Computed values

| Formula | Space group | System | Theory | Remark | Principal value of A(⁶⁹Ga) closest to zero [MHz] | Intermediate-magnitude principal value of the ⁶⁹Ga hyperfine tensor [MHz] | ⁶⁹Ga principal hyperfine coupling constant (largest in magnitude) [MHz] |
|---|---|---|---|---|---|---|---|
| wurtzite GaN | P63mc | Ca on Ga's site next to Li on Ga's site, charge -2, spin 1/2, about Cs symmetry, nucleus: Ga with 4 N at 1.90 to 1.96 Å, 1.9 Å from the atom with the most spin, mean of 2 alike | DFT-HSE06 | the isotropic part lacks core polarization | -102 | -105 | -108 |